Calculations on the reaction O-[C4H12NSi]* + Hf(NO3)4 → O-Hf(NO3)3* + [C4H12NSi]NO3 at a full inhibitor layer of bis(dimethylamino)dimethylsilane (bound by SiMe2(NMe2)2 + H* → SiC4H12N* + C2H7N; 2.1 per nm²) on a-SiO2 with an OH site density of 4.1 sites/nm² (supercell area 1.45 nm², p_gas = 10 Pa) with transition-state theory on HSE06-D3(BJ)//r²SCAN+rVV10 (remark: not checked against measurements; one patch of a glass that a learned potential made; the slab has a lower form; with estimated vibrations) yield a log10 of net reaction events per site per second at 150 °C, disregarding competing reactions of -29.2, a log10 of net reaction events per site per second at 250 °C, disregarding competing reactions of -24.1 and a log10 of net reaction events per site per second at 350 °C, disregarding competing reactions of -20.6.